{"formula": "an antiparallel bilayer of CdI2-type ZnCl2 in AbC AcB stacking", "case": "sites lettered from the bottom, anions in capitals", "xc": "r2SCAN+rVV10", "remark": "rough, as the fitted sliding curve is poor", "interlayer shear mode frequency in the rigid-layer approximation [cm^-1]": 17.5}